Calculated properties

[PBEsol ΔSCF on r2SCAN geometries] orthorhombic Hf0.5Zr0.5O2 sandwiched between two TiN(111) electrodes with 5.6 extra O/nm², O atom (bonded to 1 Ti at 1.92 Å and 2 Zr at 2.00 to 2.06 Å; 2.5 Å from the defect's centre; 1.9 Å into the orthorhombic Hf0.5Zr0.5O2 from the electrode's outer plane that the polarization points away from) at interstitial N (1.4 Å outside the electrode's outer plane that the polarization points away from) in a stack (remark: atoms' shifts narrowly missed their lab check; one small model of the interface; the oxide has a head-to-head domain wall; includes a wider rearrangement of the stack; atoms move off their sites; the oxide's binding energies are probably too high): core-level O 1s binding energy (from the Fermi level, calibrated to one measured line) = 530.18 eV
[r²SCAN] Cu3Pt intermetallic in Pm-3m, cubic, (100) slab, L12 structure, 18.4 Å slab, relaxed in the 1×1 cell, cut between atomic planes 1.84 Å apart, with Cu and Pt outermost on one side and Cu on the other, on the side cut with Cu and Pt outermost, for the Cu atom 1.81 Å below the outermost atom: outward displacement from the bulk site = 0.02 Å, lateral displacement from the bulk site = 0.00 Å, Bader charge = 0.26 e, shortest Cu-Cu distance = 2.57 Å
[LAK on r2SCAN geometries] amorphous Ga-Zn oxide (Ga:Zn = 1:2), O atom (bonded to 2 Ga and 1 Zn; 2.87 Å from the defect) at interstitial H (charge -1; as a hydroxyl; nearest metals Zn at 2.5 Å, Ga at 2.5 Å, Zn at 2.6 Å, Zn at 2.7 Å and Zn at 3.0 Å) (remark: such values missed their lab check; a learned potential made the glass; metals trap two of the electrons, and in HSE06 such forms are almost never as stable as charge +1; includes a lasting rearrangement of the glass): quadrupole coupling C_Q of ¹⁷O = 4.85 MHz
[harmonic transition-state theory on r2SCAN+rVV10//rev-vdW-DF2] the reaction Al(C2H5)(acac)* → Al(acac)* + C2H5* on Al-terminated NiAl(100), acac: acetylacetonate (remark: the same calculation in rev-vdW-DF2 missed its lab check on barriers; the barrier may be far too high, as the top wasn't joined to the reactant; no saddle, as the path falls straight to the products): log10 of the forward rate constant in s⁻¹ (200 °C) = 0.0, log10 of the forward rate constant in s⁻¹ (300 °C) = 2.3, log10 of the forward rate constant in s⁻¹ (400 °C) = 3.9, log10 of the backward rate constant in s⁻¹ (300 °C, per site at unit coverages) = 6.9
[ωB97M-V/SMD//B3LYP-D4 with no outer waters] [WO(C6H4O2)(C6H5O2)2] in aqueous solution, distorted octahedral, singlet, ligand bound by 4 phenolic O and 1 phenolic OH, protonated at coordinated phenolic O and phenolic O; ligand, in any protonation state: catecholate: HOMO energy = -8.399 eV, LUMO energy (may be a diffuse state) = -0.726 eV, continuum solvation energy = -73.5 kJ/mol, dipole moment = 8.47 D
[r2SCAN+rVV10] amorphous InGaZnO4 slab bearing 6.9 OH per square nanometer of surface, band of the C-C stretch of CH3 bonded to C (mixed with the rock of CH3 bonded to C; antisymmetric N-C stretch of CH2 bonded to C and N; the higher in wavenumber of 2 such; one mode per cell) at the reacting site before the step O-SiH2(NEt2)* + H2O → O-SiH2(OH)* + HNEt2 (earlier: SiH2(NEt2)2 binds at O-H and loses NEt2 as HNEt2), 1.2 nm² cell (remark: not checked against measurements; one small patch, and a learned potential made the glass): infrared intensity (per cell, field normal to the surface) = 2.1 km/mol
[r2SCAN+rVV10] OH on a 2×2 InP(100) surface terminated in P dimers, one H per dimer, coverage 0.72 per nm², intact (remark: a bond of the surface opens): deformation energy of the surface = 2.29 eV, deformation energy of the adsorbate = 0.01 eV, interaction energy of the deformed adsorbate and surface = -4.74 eV, nonlocal dispersion term of the adsorption energy = -0.05 eV, zero-point energy change on adsorption = 0.13 eV, highest harmonic wavenumber of the adsorbate = 3385 cm-1
[rev-vdW-DF2] H2* + Br* → HBr* + H* step on the mixed Mo/Si-terminated tetragonal MoSi2 (110) surface: H-H distance in the transition state (breaking bond) = 1.99 Å, H-Br distance in the transition state (forming bond) = 1.48 Å, magnitude of the transition state's imaginary frequency (rigid slab) = 32 cm-1, net Bader charge on the adsorbate in the transition state = -0.36 e, zero-point correction to the forward barrier = -0.08 eV
[LAK on r2SCAN geometries] amorphous Ga2O3, O atom (bonded to 3 Ga; 2.67 Å from the defect) at an O vacancy holding one H (charge -1; as H on metal; the missing O was bonded to 3 Ga; nearest metals Ga at 1.4 Å, Ga at 1.5 Å, Ga at 2.6 Å, Ga at 2.8 Å and Ga at 3.4 Å) (remark: such values missed their lab check; a learned potential made the glass; the structure isn't a minimum in HSE06; metals trap two of the electrons): quadrupole coupling C_Q of ¹⁷O = 5.08 MHz
[rev-vdW-DF2//r2SCAN+rVV10] Ge(100)(2×1) with two H atoms per dimer (one on each Ge), etch step (*Ge)2Ge(OH)2 + HF(g) → (*Ge)GeF(OH)2 + *GeH (HF breaking the Ge-Ge back bond; once the site has reacted with 1 H2O), 1.28 nm² cell (remark: r2SCAN+rVV10 missed its lab check on barriers): activation barrier (from the adsorbed state) = 1.82 eV, transition-state energy (relative to the separated reactants) = 1.27 eV, reverse barrier = 1.32 eV
[HSE06 on r2SCAN+rVV10 geometries] monoclinic P21/c Hf0.5Zr0.5O2 co-doped with Sc (12.5%) and W (6.25%) on the cation sublattice, stress-free, one quasi-random Hf13Zr13Sc4W2O64 cell (remark: not checked against measurements): calculated band gap (counting any defect levels) = 3.8 eV
[HSE06 on r2SCAN geometries] a-InZnO (In:Zn = 1:1), O atom (bonded to 1 In and 3 Zn at 2.00 to 2.20 Å), defect-free, quenched sample 5 (remark: such values missed their lab check; a learned potential made the glass): quadrupole coupling C_Q of ¹⁷O = -3.27 MHz
[HSE06] substitutional aluminum (Al_In) with additional fluorine near the a-HfO2/a-In2O3 heterointerface, 6.7 Å into the amorphous In2O3 from interface 1 (remark: one site in one model; includes a wider rearrangement of the stack; not checked against measurements): binding energy (positive if bound) relative to a free F atom (charge 0 before and after) = 2.28 eV, binding energy (positive if bound) relative to a free F atom (Fermi level at the VBM of amorphous In2O3) = 5.74 eV, binding energy (positive if bound) relative to a free F atom (Fermi level at mid-gap of amorphous In2O3) = 3.70 eV, binding energy (positive if bound) relative to a free F atom (Fermi level at the CBM of amorphous In2O3) = 3.06 eV
[binary-encounter-Bethe (BEB) theory on G0W0 levels//ωB97X-D3(BJ)] gaseous CoCl(CO)3, name: tricarbonylchlorocobalt (remark: not checked against measurements; a ground state's spin is unsure): peak total electron-impact ionization cross section = 15.4 Å², electron energy at the peak of the ionization cross section = 98 eV
[HSE06 on r2SCAN geometries] amorphous In-Ga oxide (In:Ga = 1:2), O atom (bonded to 1 In and 3 Ga; to 1 In and 2 Ga without the defect; 3.77 Å from the defect) at interstitial H (charge -1; as a hydroxyl; nearest metals Ga at 2.3 Å, In at 2.5 Å, In at 2.5 Å, In at 2.8 Å and Ga at 3.1 Å) (remark: such values missed their lab check; a learned potential made the glass; metals trap two of the electrons, and in HSE06 such forms are almost never as stable as charge +1; includes a lasting rearrangement of the glass): quadrupole coupling C_Q of ¹⁷O = -2.04 MHz
[binary-encounter-Bethe (BEB) theory on G0W0 levels//ωB97X-D3(BJ)] gaseous SiCl3(OAc), name: (acetato)trichlorosilane (remark: not checked against measurements): total electron-impact ionization cross section at 100 eV = 19.2 Å², total electron-impact ionization cross section at 200 eV = 15.4 Å², total electron-impact ionization cross section at 500 eV = 9.07 Å², total electron-impact ionization cross section at 1000 eV = 5.50 Å²